First-principles data

Mn3B4 in Immm, (001) surface, ending in Mn over B; r2SCAN meta-GGA; local moment on the manganese atoms nearest the surface 3.17 μ_B
Ca3Pt7Al2 in R-3m, (0001) surface, ending in Pt over Ca and, on the other side, ending in Ca over 3 Pt; r2SCAN meta-GGA; surface energy γ̄ (mean of top and bottom surfaces) 1.36 J/m^2; directionally averaged mean tensile surface stress f 1.6 N/m
wurtzite BP in P6_3mc, hexagonal, copper in an interstitial position; HSE06 hybrid DFT; (+1/0) donor level above the valence band 1.65 eV; (+1/0) donor level below the conduction band 0.06 eV
Cs2PtH6(3 3 1) surface in Fm-3m, cubic, 2 H termination above Cs; r2SCAN meta-GGA; outward shift δz of outer H atoms with respect to mid-slab -0.12 Å